Computed values

[HISS] CaMnRuSi2 (space group I-4m2): magnetic moment = 0.6 μB/atom
[HSE03] Ti2Ta2AlC3 (space group P3m1): density of states within about 0.4 eV of the Fermi level = 0.240 states/eV per atom, shear modulus (Hill average) = 168.9 GPa, Young's modulus (Hill average) = 403.5 GPa, elastic constant C11 = 463.9 GPa, elastic constant C12 = 112.5 GPa, elastic constant C13 = 112.8 GPa
[r2SCAN+D3(BJ)-ATM+SOC] Cu2ZnIn2S5 (space group P1), point defect Si_In (site 1 of 2), on 1 of 8 sublattice sites: substitution energy = 1.5 eV
[DFT (LDA)] MgHfTi2C (space group P4/mmm), neutral point defect V_Hf, 30-site supercell: density of states within about 0.4 eV of the Fermi level = 0.783 states/eV per atom
[DFT-r2SCAN] KUF6 (11-20) surface (space group R-3), 3.8 Å thick film: magnetic moment = 0.1 μB/atom
[DFT-HSE06] Co4PtNi8 (1 0 0) surface (space group C2/m), 7.8 Å thick film: density of states within about 0.2 eV of the Fermi level = 0.201 states/eV per atom, spin polarisation near the Fermi level = 10.94 %, largest spin moment on one atom = 2.282 μB
[DFT-r2SCAN] MgY3Ni8 (space group Cm), neutral point defect V_Y (next to 12 Ni and 4 Y), 36-site supercell, all Δμ = 0 relative to the elemental phases: formation energy = 1.2 eV
[DFT-r2SCAN] HfZrSn (1 0 0) surface (space group P4/nmm), 6.1 Å thick film: surface energy = 1.9 J/m2
[DFT-PBEsol] InGaAs2 (space group I-42m), neutral point defect As_Ga (site 1 of 2), 32-site supercell, all Δμ = 0 relative to the elemental phases: formation energy = 1.9 eV
[v2-sregTM] MgSc2O (space group R3m), (11-20) surface, 4.8 Å film: work function = 3.3 eV
[PET-MAD-S 1.6 (machine-learned potential)] Pb5STe4 (space group C2/m), point defect Bi_Pb (next to 6 Te), on 1 of 15 sublattice sites: substitution energy = 0.9 eV
[DFT-r2SCAN] Ti2FeCoSb2 (space group R3m) (remark: doubtful): volume = 17 Å³/atom